Computed values

| Compound | Symmetry | Case | Functional | Work function [eV] |
|---|---|---|---|---|
| CaMg5Ag2 | Immm | (100) surface, 9.0 Å film | r²SCAN | 3.2 |
| monoclinic NbPdTe₂ | P2₁/c | sheet, layer count 2 | rev-vdW-DF2 | 4.5 |